PBEsol predicts that NaCuTa₂O₆ (space group R3) (at 2 GPa) has a conduction-band effective mass of 0.60 m0. r2SCAN+D3(BJ) predicts that zinc-blende GaSb (space group F-43m) has a calculated lowest direct band-gap energy E_dir of 0.505 eV. Experiment gives it a band gap of 0.72 eV (sphalerite, at Γ).